Compound	Space group	System	Functional	Remark	Result
gas-phase dissociative ionization e⁻ + BF3(NCMe) → BF3⁺ + MeCN + 2 e⁻	-	NCMe: acetonitrile	CCSD(T)//ωB97X-D3(BJ)	not checked against measurements	thermochemical threshold energy at 0 K 15.91 eV
α-cristobalite SiO2(101) with 4.9 single Si-OH groups per nm²	-	reaction O-Hf(C5H5)(NMe2)2* + H2O → O-Hf(NMe2)2(OH)* + CpH (co-reactant's ligand exchange; following O-H* + HfCp(NMe2)3 → O-Hf(C5H5)(NMe2)2* + HNMe2; the grafted Hf is bonded to one O of the surface), cell cross-section 1.63 nm² parallel to the surface	transition-state theory on ωB97M-V//r2SCAN+rVV10	r2SCAN+rVV10 missed its lab check on barriers; a higher saddle may lie on the way	log10 of the rate constant of crossing the barrier in s⁻¹ (from the adsorbed state, 300 °C) 4.0; log10 of the rate constant of crossing the barrier in s⁻¹ (from the adsorbed state, 400 °C) 5.4
N-doped amorphous In-Ga-O (one N_O, In:Ga = 2:1)	-	-	HISS	a learned potential made the glass; not checked against measurements, and a related check on crystals missed	standard deviation over sites of the transition level (+1/-1) 0.28 eV; standard deviation over sites of the transition level above valence band (+1/-1) 0.24 eV
KAu4Sn6	Fddd	r2SCAN structure, axes a < b < c	PBEsol + Boltzmann transport with a constant mean free path	the same calculation in r2SCAN missed its lab check; so anisotropic that a polycrystal's value can lie far from the mean	ordinary weak-field Hall coefficient at 295 K (negative if electron-like) (field along a) 7.72 ×10⁻¹⁰ m³/C; ordinary weak-field Hall coefficient at 295 K (negative if electron-like) (field along b) 3.17 ×10⁻¹⁰ m³/C; ordinary weak-field Hall coefficient at 295 K (negative if electron-like) (field along c) 5.67 ×10⁻¹⁰ m³/C; ordinary weak-field Hall coefficient at 295 K (negative if electron-like) (averaged over directions) 5.52 ×10⁻¹⁰ m³/C